Simulation summary

RbNaZn3O4 (space group Cm) by MACE-MPA-0 (machine-learned potential) -> isotropic shear modulus μ (Hill approximation) 31.63 GPa, isotropic Young's modulus in the Voigt–Reuss–Hill (VRH) scheme 82.83 GPa, νH 0.309, longitudinal wave speed cL in a polycrystal 4.945 km/s, transverse wave speed cT in a polycrystalline solid 2.598 km/s, θD^el 354.6 K
Ru₃Pt₅ (space group Cmmm, no. 65) by PET-OMat-S (machine-learned potential) -> isotropic shear modulus μ (Hill approximation) 113.5 GPa, isotropic Young's modulus in the Voigt–Reuss–Hill (VRH) scheme 297.0 GPa, νH 0.308, longitudinal wave speed cL in a polycrystal 4.792 km/s, transverse wave speed cT in a polycrystalline solid 2.522 km/s, θD^el 341.4 K
BaPbSn₂O₆ (space group P4/mmm, no. 123) by MACE-MPA-0 (machine-learned potential) -> isotropic shear modulus μ (Hill approximation) 79.00 GPa, isotropic Young's modulus in the Voigt–Reuss–Hill (VRH) scheme 198.8 GPa, C11 241.8 GPa, C12 85.83 GPa, C13 82.45 GPa, C33 248.3 GPa
BaRuGeO₆ (space group P312, no. 149) by SevenNet-l3i5 (machine-learned potential) -> isotropic shear modulus μ (Hill approximation) 31.20 GPa, isotropic Young's modulus in the Voigt–Reuss–Hill (VRH) scheme 83.13 GPa, C11 170.3 GPa, C12 94.26 GPa, C13 44.38 GPa, C33 94.05 GPa
TiTaIrCo₅ (space group Pmm2, no. 25) by PET-OMat-S (machine-learned potential) -> isotropic shear modulus μ (Hill approximation) 118.8 GPa, isotropic Young's modulus in the Voigt–Reuss–Hill (VRH) scheme 300.3 GPa, νH 0.264, longitudinal wave speed cL in a polycrystal 5.535 km/s, transverse wave speed cT in a polycrystalline solid 3.134 km/s, θD^el 449.7 K
Ir₅Ni₃ (space group I4̄m2, no. 119) by MACE-MPA-0 (machine-learned potential) -> isotropic shear modulus μ (Hill approximation) 134.0 GPa, isotropic Young's modulus in the Voigt–Reuss–Hill (VRH) scheme 351.8 GPa, C11 442.3 GPa, C12 247.0 GPa, C13 244.6 GPa, C33 463.2 GPa
Be₂NiPdO₆ (space group R3, no. 146) by PET-OMat-S (machine-learned potential) -> isotropic shear modulus μ (Hill approximation) 63.51 GPa, isotropic Young's modulus in the Voigt–Reuss–Hill (VRH) scheme 156.2 GPa, C11 341.5 GPa, C12 53.82 GPa, C13 7.64 GPa, C33 139.8 GPa
TbPdC₂ (space group Amm2, no. 38) by SevenNet-0 (machine-learned potential) -> isotropic shear modulus μ (Hill approximation) 43.85 GPa, isotropic Young's modulus in the Voigt–Reuss–Hill (VRH) scheme 118.2 GPa, νH 0.347, longitudinal wave speed cL in a polycrystal 4.664 km/s, transverse wave speed cT in a polycrystalline solid 2.255 km/s, θD^el 313.6 K
Na₂AgAsS₄ (space group I4̄, no. 82) by PET-MAD-S 1.6 (machine-learned potential) -> isotropic shear modulus μ (Hill approximation) 10.73 GPa, isotropic Young's modulus in the Voigt–Reuss–Hill (VRH) scheme 28.96 GPa, C11 55.37 GPa, C12 29.36 GPa, C13 23.97 GPa, C33 34.86 GPa
chalcopyrite CdGeP₂ (space group I4̄2d, no. 122) by r2SCAN meta-GGA -> isotropic shear modulus μ (Hill approximation) 39.20 GPa, isotropic Young's modulus in the Voigt–Reuss–Hill (VRH) scheme 100.0 GPa, C11 113.4 GPa, C12 53.94 GPa, C13 58.55 GPa
SrCuTiH₆ (space group F4̄3m, no. 216) by PET-OMat-S (machine-learned potential) -> isotropic shear modulus μ (Hill approximation) 22.07 GPa, isotropic Young's modulus in the Voigt–Reuss–Hill (VRH) scheme 58.35 GPa, C11 73.22 GPa, C12 45.45 GPa, C44 30.10 GPa, νH 0.322
FeNi₉Li₂ (space group P4/mmm, no. 123) by PET-OMat-S (machine-learned potential) -> isotropic shear modulus μ (Hill approximation) 70.90 GPa, isotropic Young's modulus in the Voigt–Reuss–Hill (VRH) scheme 183.7 GPa, C11 201.6 GPa, C12 122.1 GPa, C13 128.1 GPa, C33 188.0 GPa
Ca₂CoZnO₆ (space group C2/m, no. 12) by PET-OMat-S (machine-learned potential) -> isotropic shear modulus μ (Hill approximation) 22.08 GPa, isotropic Young's modulus in the Voigt–Reuss–Hill (VRH) scheme 62.72 GPa, νH 0.420, longitudinal wave speed cL in a polycrystal 5.987 km/s, transverse wave speed cT in a polycrystalline solid 2.224 km/s, θD^el 336.2 K
RbIn₂GaI₄ (space group P2/m, no. 10) by PET-OMat-S (machine-learned potential) -> isotropic shear modulus μ (Hill approximation) 5.77 GPa, isotropic Young's modulus in the Voigt–Reuss–Hill (VRH) scheme 15.04 GPa, νH 0.303, longitudinal wave speed cL in a polycrystal 2.210 km/s, transverse wave speed cT in a polycrystalline solid 1.174 km/s, θD^el 110.4 K
Nb₂MoAu₂ (space group I4/mmm, no. 139) by PET-MAD-S 1.6 (machine-learned potential) -> isotropic shear modulus μ (Hill approximation) 46.04 GPa, isotropic Young's modulus in the Voigt–Reuss–Hill (VRH) scheme 126.5 GPa, C11 222.6 GPa, C12 146.1 GPa, C13 137.4 GPa, C33 212.2 GPa
AuAg₃ (space group Pmm2, no. 25) by EAM (force field) -> isotropic shear modulus μ (Hill approximation) 33.35 GPa, isotropic Young's modulus in the Voigt–Reuss–Hill (VRH) scheme 90.83 GPa, νH 0.362, longitudinal wave speed cL in a polycrystal 3.478 km/s, transverse wave speed cT in a polycrystalline solid 1.618 km/s, θD^el 211.1 K
LiLaTe₂ (space group R3̄m, no. 166) by MACE-MPA-0+D3(BJ) (machine-learned potential) -> isotropic shear modulus μ (Hill approximation) 20.21 GPa, isotropic Young's modulus in the Voigt–Reuss–Hill (VRH) scheme 51.07 GPa, C11 66.66 GPa, C12 22.32 GPa, C13 22.78 GPa, C33 55.90 GPa
SrSnF₆ (space group R3̄, no. 148) by PET-MAD-S 1.6 (machine-learned potential) (remark: doubtful: it relaxed to a cell whose proportions differ from the given one's by over 8%) -> isotropic shear modulus μ (Hill approximation) 7.66 GPa, isotropic Young's modulus in the Voigt–Reuss–Hill (VRH) scheme 16.30 GPa, C11 17.10 GPa, C12 -7.56 GPa, C13 8.05 GPa, C33 24.97 GPa
MgSnPSb (space group I2₁2₁2₁, no. 24) by PET-OMat-S (machine-learned potential) -> isotropic shear modulus μ (Hill approximation) 20.29 GPa, isotropic Young's modulus in the Voigt–Reuss–Hill (VRH) scheme 52.35 GPa, νH 0.290, longitudinal wave speed cL in a polycrystal 4.106 km/s, transverse wave speed cT in a polycrystalline solid 2.233 km/s, θD^el 238.2 K
BaTaRhO6 (space group P312) by MACE-MPA-0 (machine-learned potential) -> isotropic shear modulus μ (Hill approximation) 30.90 GPa, isotropic Young's modulus in the Voigt–Reuss–Hill (VRH) scheme 82.02 GPa, C11 149.3 GPa, C12 74.45 GPa, C13 49.23 GPa, C33 95.67 GPa
Si₂₄H₅₆BiI₉N₄ (space group P1̄, no. 2) by DFT (PBEsol) -> isotropic shear modulus μ (Hill approximation) 1.62 GPa, isotropic Young's modulus in the Voigt–Reuss–Hill (VRH) scheme 4.06 GPa, νH 0.250, longitudinal wave speed cL in a polycrystal 1.555 km/s, transverse wave speed cT in a polycrystalline solid 0.898 km/s
Mg₈Al (space group I4/mmm, no. 139) by PET-OMat-S (machine-learned potential) -> isotropic shear modulus μ (Hill approximation) 17.34 GPa, isotropic Young's modulus in the Voigt–Reuss–Hill (VRH) scheme 45.03 GPa, C11 63.50 GPa, C12 22.60 GPa, C13 26.57 GPa, C33 56.24 GPa
Ti3V2N4 (space group C2/m) by PET-MAD-S 1.6 (machine-learned potential) -> isotropic shear modulus μ (Hill approximation) 143.8 GPa, isotropic Young's modulus in the Voigt–Reuss–Hill (VRH) scheme 362.0 GPa, νH 0.259, longitudinal wave speed cL in a polycrystal 8.851 km/s, transverse wave speed cT in a polycrystalline solid 5.051 km/s, θD^el 779.1 K
V₄FeIr₅ (space group P4/mmm, no. 123) by MACE-MPA-0 (machine-learned potential) -> isotropic shear modulus μ (Hill approximation) 117.0 GPa, isotropic Young's modulus in the Voigt–Reuss–Hill (VRH) scheme 304.5 GPa, C11 458.6 GPa, C12 97.22 GPa, C13 194.6 GPa, C33 410.5 GPa